SrTcO3 [C2/m], (100) surface, 18.2 Å film by DFT-PBEsol → valence band maximum below the vacuum level 3.5 eV
CrAl7 [Fm-3m], neutral Cr-on-Al antisite (next to 12 Al), 32-atom cell by DFT-HSE06 (remark: doubtful) → total magnetic moment per cell 17.63 μ_B
LaCu3Ga4 [P4/mmm] by SOGGA → N(E) within ~0.4 eV of EF 0.450 states/eV per atom
BaSrHfS4 (barium strontium hafnium sulfide) [Cmmm, no. 65] by vdW-DF3-opt2 (remark: doubtful: it includes the strain energy of another functional's geometry) → ΔHf -2.1 eV atom⁻¹
intermetallic TaW2Re4 [I4mm, no. 107] by MACE-MPA-0 (machine-learned potential) → V/N 16 Å^3/atom
intermetallic ScPdIn2 [Cmcm, no. 63], (0 0 1) surface, d_slab = 14.5 Å by DFT-HSE06 → N(E) within ~0.2 eV of EF 0.318 states/eV per atom
Heusler TiCo2Al [Fm-3m, no. 225], In at the Al position (In_Al), on 1 of 8 sublattice sites by DFT-PBEsol → N(E) within ~0.4 eV of EF 0.574 states/eV per atom, spin polarization ratio near the Fermi energy 38.91 %, total magnetic moment per cell 7.806 μ_B, largest single-site spin moment (m_max) 0.628 μ_B
fluorite-type platinum dialuminide [Fm-3m, no. 225], Cu at the Al position (Cu_Al), on 1 of 16 sublattice sites by DFT-HSE06 (remark: doubtful) → substitution energy 1.5 eV
intermetallic Hf2TiVMo8 [P-4m2, no. 115] by PET-OMat-S (machine-learned potential) → K0 199 GPa
InAl4P2As3 [Imm2] by MACE-MPA-0+D3(BJ) (machine-learned potential) → V/N 23 Å^3/atom
In5Al2Sb7 (indium aluminum antimonide) [Cm, no. 8] by DFT-r2SCAN → cell parameter a 7.892 angstrom, lattice constant b 4.555 angstrom, length of lattice vector c 26.19 angstrom
intermetallic CrCoAl5 [P4/mmm, no. 123] by WC → N(E) within ~0.4 eV of EF 0.472 states/eV per atom, spin polarization ratio near the Fermi energy 11.93 %, largest single-site spin moment (m_max) 2.251 μ_B
niobium(II) sulfide [P3m1, no. 156], Co at the Nb position (Co_Nb), on 1 of 18 sublattice sites by DFT-HSE06 → substitution energy 1.3 eV
In2S3 [R-3c] by DFT-r2SCAN → computed largest energy gap near the Fermi level 1.008 eV, computed energy gap between occupied and unoccupied states 1.008 eV [observed: In2S3 (β, I41/amd): band gap 2.0 eV]
KGeO6I [P312], neutral O vacancy, 27-atom cell, from the pure elements by DFT-HSE06 → ΔEf 1.5 eV
LiBa2CuP2 (lithium barium copper phosphide) [P-6m2, no. 187], (11-20) surface, d_slab = 4.3 Å by r2SCAN+D3(BJ) → electron affinity (EA) 1.4 eV
XA-type Mn2CoGa, Re at the Mn position (Re_Mn) (next to 4 Co and 4 Mn), on 1 of 16 sublattice sites by DFT-PBEsol (remark: doubtful) → N(E) within ~0.4 eV of EF 0.555 states/eV per atom, spin polarization ratio near the Fermi energy 52.94 %, total magnetic moment per cell 16.13 μ_B, largest single-site spin moment (m_max) 2.664 μ_B
SrCaGaSi (strontium calcium gallium silicide) [Amm2, no. 38], neutral Si-on-Ga antisite defect (Si_Ga), 28-atom simulation cell by DFT-r2SCAN → N(E) within ~0.4 eV of EF 0.331 states/eV per atom
MgSiO3 post-perovskite [Cmcm], Ti substituting for Mg, 1 in 10 by DFT-PBEsol (remark: doubtful: two programs disagree under PBEsol) → largest single-site spin moment (m_max) 1.323 μ_B
ZrTe3 [P21/m], sheet, 1 layer by r2SCAN+D3(BJ) → N(E) within ~0.2 eV of EF 0.265 states/eV per atom
Sc4InSnC2 (scandium indium tin carbide) [P-6m2, no. 187], (11-20) surface, d_slab = 5.0 Å by r2SCAN+SOC (remark: doubtful: it includes the strain energy of another functional's geometry) → surface energy 1.6 J/m²
Co21Ga2B6 (cobalt gallium boride) [Fm-3m, no. 225], Fe at the Co position (Fe_Co) (next to 2 B), on 1 of 21 sublattice sites by DFT-PBEsol → cell parameter a 10.33 angstrom, average distance from the dopant site to its 2 nearest neighbors 2.116 angstrom, volume change per atom 0.270 %
VGeO4 [I41md, no. 109] by DFT-r2SCAN → c33 494.4 GPa, c44 155.0 GPa, largest single-site spin moment (m_max) 0.875 μ_B, isotropic Poisson ratio (VRH) 0.271, longitudinal sound velocity vl (polycrystalline) 9.056 km s⁻¹, transverse acoustic velocity vT in polycrystalline form 5.075 km s⁻¹
Hf3N (hafnium nitride) [R-3c, no. 167], (10-10) surface, d_slab = 8.0 Å by DFT-r2SCAN → N(E) within ~0.2 eV of EF 0.677 states/eV per atom
intermetallic V2Fe [P-3m1, no. 164], (11-20) surface, d_slab = 8.1 Å by DFT-r2SCAN → mean NN distance 2.400 angstrom, separation of the film's two opposite outermost atomic planes 6.197 angstrom, minimum atomic pair distance r_min 2.300 angstrom
L12 PdCu3 [Pm-3m], Ta substituting for Cu, 1 in 24 by N12 (remark: doubtful: it includes the strain energy of another functional's geometry) → substitution energy 0.0 eV
InCoF6 (indium cobalt fluoride) [R-3, no. 148] by DFT-r2SCAN (remark: doubtful: the run may have ended in a false, metastable or unconverged electronic or spin state) → N(E) within ~0.4 eV of EF 0.347 states/eV per atom, spin polarization ratio near the Fermi energy -99.97 %
intermetallic Ti2NbIn [Fm-3m, no. 225], (1 1 0) surface, d_slab = 6.9 Å by DFT-HSE06 → N(E) within ~0.2 eV of EF 0.885 states/eV per atom
LaRh2P2 (lanthanum rhodium phosphide) [P3221, no. 154], neutral P-on-Rh antisite defect (P_Rh) (site 2 of 2), 30-atom cell, chemical potentials of the pure elements by DFT-r2SCAN → ΔEf 2.6 eV
Hf2RuSi2 (hafnium ruthenium silicide) [C2/m, no. 12], Mn at the Ru position (Mn_Ru), on 1 of 6 sublattice sites by DFT-r2SCAN → N(E) within ~0.4 eV of EF 0.448 states/eV per atom
SrSiAs2 [I-42d, no. 122], (1 1 0) surface, d_slab = 10.1 Å by DFT-r2SCAN → valence band maximum below the vacuum level 4.4 eV
YbRh2 [Fd-3m], neutral Rh vacancy, 24-atom cell by DFT-PBEsol → spin polarization ratio near the Fermi energy -23.55 %, largest single-site spin moment (m_max) 0.240 μ_B